## amorphous InGaZnO4 with a low mass density of 4.75 g cm⁻³, O atom (bonded to 1 In and 2 Ga; 3.76 Å from the defect) at interstitial H (charge +1; as a hydroxyl; nearest metals In at 2.5 Å, In at 2.5 Å, Zn at 2.6 Å, In at 2.7 Å and In at 2.7 Å)
r2SCAN meta-GGA results
remark: such values missed their lab check; a learned potential made the glass
C_Q (e²qQ/h) of ¹⁷O: 5.34 MHz
quadrupolar asymmetry: 0.36

## amorphous oxide with a metal composition of In:Ga:Zn = 2:1:1, O atom (bonded to 3 In and 1 Zn; 3.02 Å from the defect) at an O vacancy (charge +2; the missing O was bonded to 2 In and 2 Ga; nearest metals In at 2.2 Å, In at 2.5 Å, Ga at 2.5 Å, Ga at 2.6 Å and In at 3.0 Å)
LAK on r2SCAN geometries results
remark: such values missed their lab check; a learned potential made the glass; includes a lasting rearrangement of the glass
C_Q (e²qQ/h) of ¹⁷O: -2.31 MHz

## amorphous Ga-Zn oxide (Ga:Zn = 2:1), O atom (bonded to 2 Ga and 1 Zn at 1.85 to 1.87 Å), defect-free, quenched sample 2
r2SCAN meta-GGA results
remark: such values missed their lab check; a learned potential made the glass
C_Q (e²qQ/h) of ¹⁷O: 4.90 MHz
quadrupolar asymmetry: 0.17

## amorphous In-Ga-Zn oxide (In:Ga:Zn = 1:1:4), O atom (bonded to 1 In, 1 Ga and 1 Zn at 1.81 to 2.15 Å), defect-free, quenched sample 3
r2SCAN with semicore states results
remark: such values missed their lab check; a learned potential made the glass
C_Q (e²qQ/h) of ¹⁷O: 4.76 MHz

## amorphous oxide with a metal composition of In:Ga:Zn = 3:1:2, O atom (bonded to 2 In, 1 Ga and 1 Zn; to 1 In, 1 Ga and 1 Zn without the defect; 2.99 Å from the defect) at interstitial H (charge +1; as a hydroxyl; nearest metals In at 2.6 Å, In at 2.7 Å, In at 2.8 Å, Ga at 2.8 Å and In at 2.9 Å)
r2SCAN meta-GGA results
remark: such values missed their lab check; a learned potential made the glass
C_Q (e²qQ/h) of ¹⁷O: -3.45 MHz
quadrupolar asymmetry: 0.72

## amorphous oxide with a metal composition of In:Ga:Zn = 5:1:6, O atom (bonded to 4 Zn at 1.89 to 2.14 Å), pristine, quenched model 1
r2SCAN with semicore states results
remark: such values missed their lab check; a learned potential made the glass
C_Q (e²qQ/h) of ¹⁷O: -2.79 MHz

## amorphous Ga-Zn-O with Ga:Zn = 1:1, O atom (bonded to 2 Ga and 1 Zn at 1.85 to 1.96 Å), pristine, quenched model 2
HSE06 on r2SCAN geometries results
remark: such values missed their lab check; a learned potential made the glass
C_Q (e²qQ/h) of ¹⁷O: 4.85 MHz

## amorphous In-Ga-Zn oxide (In:Ga:Zn = 4:2:3), O atom (bonded to 2 In, 1 Ga and 1 Zn; to 2 In and 1 Ga without the defect; 3.83 Å from the defect) at interstitial H (charge +1; as a hydroxyl; nearest metals Zn at 2.3 Å, In at 2.4 Å, Ga at 2.5 Å, Zn at 2.7 Å and In at 3.0 Å)
r2SCAN meta-GGA results
remark: such values missed their lab check; a learned potential made the glass; includes a lasting rearrangement of the glass
C_Q (e²qQ/h) of ¹⁷O: -3.33 MHz
quadrupolar asymmetry: 0.77

## amorphous Ga-Zn-O with Ga:Zn = 1:2, O atom (neighbours Zn at 1.97 Å (which has 4 O), Zn at 1.99 Å (4 O), Ga at 2.06 Å (5 O), Zn at 2.11 Å (5 O); 2.62 Å from the defect) at an O vacancy (charge +2; the missing O was bonded to 4 Zn; nearest metals Zn at 2.2 Å, Zn at 2.6 Å, Zn at 3.0 Å, Ga at 3.1 Å and Zn at 3.2 Å)
LAK on r2SCAN geometries results
remark: such values missed their lab check; a learned potential made the glass; the sign means little, as η is near 1
C_Q (e²qQ/h) of ¹⁷O: 2.34 MHz
quadrupolar asymmetry: 0.95

## amorphous In-Zn-O with In:Zn = 1:2, O atom (bonded to 3 In and 1 Zn at 2.04 to 2.33 Å), pristine, quenched model 2
r2SCAN with semicore states results
remark: such values missed their lab check; a learned potential made the glass
C_Q (e²qQ/h) of ¹⁷O: -0.89 MHz

## amorphous In-Ga-Zn oxide (In:Ga:Zn = 2:3:1), O atom (bonded to 3 In and 1 Zn; 2.81 Å from the defect) at an O vacancy holding two H (charge 0; as two H on metals; the missing O was bonded to 2 In, 1 Ga and 1 Zn; nearest metals In at 1.8 Å, Ga at 2.1 Å, Zn at 2.4 Å, In at 2.4 Å and In at 3.4 Å)
LAK on r2SCAN geometries results
remark: such values missed their lab check; a learned potential made the glass; the sign means little, as η is near 1
C_Q (e²qQ/h) of ¹⁷O: -2.83 MHz

## amorphous In-Zn-O with In:Zn = 1:1, O atom (bonded to 2 In and 2 Zn at 1.96 to 2.25 Å), pristine, quenched model 3
r2SCAN with semicore states results
remark: such values missed their lab check; a learned potential made the glass
C_Q (e²qQ/h) of ¹⁷O: 3.78 MHz

## amorphous In-Ga-Zn oxide (In:Ga:Zn = 1:2:1), O atom (bonded to 1 In and 2 Ga at 1.86 to 2.14 Å), defect-free, quenched sample 4
LAK on r2SCAN geometries results
remark: such values missed their lab check; a learned potential made the glass
C_Q (e²qQ/h) of ¹⁷O: 6.12 MHz

## amorphous oxide with a metal composition of In:Ga:Zn = 2:1:3, O atom (bonded to 2 In, 1 Ga and 1 Zn; 3.06 Å from the defect) at an O vacancy (charge +2; the missing O was bonded to 1 In, 1 Ga and 2 Zn; nearest metals Zn at 2.1 Å, Zn at 2.2 Å, In at 2.4 Å, Ga at 2.5 Å and In at 3.0 Å)
HSE06 on r2SCAN geometries results
remark: such values missed their lab check; a learned potential made the glass
C_Q (e²qQ/h) of ¹⁷O: 3.39 MHz

## amorphous In-Zn-O with In:Zn = 1:3, O atom (bonded to 1 In and 3 Zn; to 2 In and 2 Zn without the defect; 2.42 Å from the defect) at an O vacancy (charge 0; the missing O was bonded to 1 In and 3 Zn; nearest metals In at 1.7 Å, Zn at 1.8 Å, Zn at 1.9 Å, Zn at 2.3 Å and Zn at 3.4 Å)
HSE06 on r2SCAN geometries results
remark: such values missed their lab check; a learned potential made the glass
C_Q (e²qQ/h) of ¹⁷O: -1.27 MHz

## amorphous In-Ga-O with In:Ga = 1:1, O atom (bonded to 3 In and 1 Ga at 2.05 to 2.23 Å), pristine, quenched model 1
r2SCAN meta-GGA results
remark: such values missed their lab check; a learned potential made the glass
C_Q (e²qQ/h) of ¹⁷O: 1.45 MHz
quadrupolar asymmetry: 0.80

## amorphous oxide with a metal composition of In:Ga:Zn = 5:1:3, O atom (bonded to 3 In and 1 Zn; 3.83 Å from the defect) at interstitial H (charge +1; as a hydroxyl; nearest metals In at 2.5 Å, In at 2.6 Å, In at 2.7 Å, In at 2.7 Å and In at 3.0 Å)
r2SCAN meta-GGA results
remark: such values missed their lab check; a learned potential made the glass
C_Q (e²qQ/h) of ¹⁷O: 3.59 MHz
quadrupolar asymmetry: 0.31

## amorphous In-Ga-O with In:Ga = 1:5, O atom (bonded to 3 Ga; 2.74 Å from the defect) at interstitial H (charge +1; as a hydroxyl; nearest metals Ga at 2.3 Å, Ga at 2.6 Å, Ga at 2.6 Å, Ga at 2.7 Å and Ga at 2.9 Å)
LAK on r2SCAN geometries results
remark: such values missed their lab check; a learned potential made the glass
C_Q (e²qQ/h) of ¹⁷O: 7.19 MHz

## amorphous oxide with a metal composition of In:Ga:Zn = 1:3:2, O atom (bonded to 1 In, 1 Ga and 1 Zn; 2.56 Å from the defect) at an O vacancy holding one H (charge +1; as H on metal; the missing O was bonded to 1 Ga and 3 Zn; nearest metals Ga at 1.7 Å, Zn at 2.1 Å, Zn at 2.1 Å, Zn at 2.3 Å and Ga at 3.0 Å)
r2SCAN meta-GGA results
remark: such values missed their lab check; a learned potential made the glass
C_Q (e²qQ/h) of ¹⁷O: 1.97 MHz
quadrupolar asymmetry: 0.79

## amorphous In-Zn-O with In:Zn = 5:1, O atom (bonded to 4 In; 3.63 Å from the defect) at interstitial H (charge -1; as H on metal; nearest metals In at 2.0 Å, In at 2.0 Å, In at 2.7 Å, In at 3.1 Å and In at 3.2 Å)
LAK on r2SCAN geometries results
remark: such values missed their lab check; a learned potential made the glass; usually not the lowest form at this charge; includes a lasting rearrangement of the glass
C_Q (e²qQ/h) of ¹⁷O: -1.29 MHz

## amorphous oxide with a metal composition of In:Ga:Zn = 1:4:1, O atom (bonded to 1 In and 3 Ga; to 1 In and 2 Ga without the defect; 2.48 Å from the defect) at an O vacancy holding one H (charge -1; as H on metal; the missing O was bonded to 3 Ga; nearest metals Ga at 1.5 Å, Ga at 1.6 Å, Ga at 2.1 Å, Ga at 2.7 Å and Ga at 3.4 Å)
r2SCAN meta-GGA results
remark: such values missed their lab check; a learned potential made the glass; metals trap two of the electrons, and in HSE06 such forms are almost never as stable as charge +1
C_Q (e²qQ/h) of ¹⁷O: 3.25 MHz
quadrupolar asymmetry: 0.68

## amorphous oxide with a metal composition of In:Ga:Zn = 3:1:1, O atom (bonded to 3 In and 1 Ga; to 2 In and 1 Ga without the defect; 2.28 Å from the defect) at interstitial H (charge -1; as H on metal; nearest metals In at 1.8 Å, Ga at 1.9 Å, In at 2.8 Å, In at 3.0 Å and In at 3.2 Å)
LAK on r2SCAN geometries results
remark: such values missed their lab check; a learned potential made the glass; usually not the lowest form at this charge
C_Q (e²qQ/h) of ¹⁷O: 3.78 MHz

## amorphous In-Ga-Zn oxide (In:Ga:Zn = 1:3:6), O atom (bonded to 2 In, 1 Ga and 1 Zn; 3.84 Å from the defect) at interstitial H (charge +1; as a hydroxyl; nearest metals Zn at 2.5 Å, Zn at 2.5 Å, Zn at 2.5 Å, In at 2.6 Å and Zn at 3.1 Å)
LAK on r2SCAN geometries results
remark: such values missed their lab check; a learned potential made the glass
C_Q (e²qQ/h) of ¹⁷O: 2.35 MHz

## amorphous form of Ga2O3, O atom (bonded to 3 Ga; to 4 Ga without the defect; 2.68 Å from the defect) at interstitial H (charge -1; as a hydroxyl; nearest metals Ga at 2.4 Å, Ga at 2.5 Å, Ga at 2.5 Å, Ga at 2.6 Å and Ga at 2.7 Å)
HSE06 on r2SCAN geometries results
remark: such values missed their lab check; a learned potential made the glass; metals trap two of the electrons, and in HSE06 such forms are almost never as stable as charge +1; includes a lasting rearrangement of the glass
C_Q (e²qQ/h) of ¹⁷O: 4.68 MHz

## amorphous oxide with a metal composition of In:Ga:Zn = 10:1:1, O atom (bonded to 2 In and 1 Zn; 3.72 Å from the defect) at interstitial H (charge -1; as a hydroxyl; nearest metals Zn at 2.3 Å, Ga at 2.4 Å, In at 2.6 Å, In at 2.6 Å and In at 2.9 Å)
LAK on r2SCAN geometries results
remark: such values missed their lab check; a learned potential made the glass; it may ionize in a larger cell; metals trap two of the electrons, and in HSE06 such forms are almost never as stable as charge +1; includes a lasting rearrangement of the glass
C_Q (e²qQ/h) of ¹⁷O: 5.16 MHz

## amorphous oxide with a metal composition of In:Ga:Zn = 2:2:1, O atom (bonded to 1 In, 2 Ga and 1 Zn at 1.88 to 2.34 Å), pristine, quenched model 3
r2SCAN meta-GGA results
remark: such values missed their lab check; a learned potential made the glass
C_Q (e²qQ/h) of ¹⁷O: 3.66 MHz
quadrupolar asymmetry: 0.88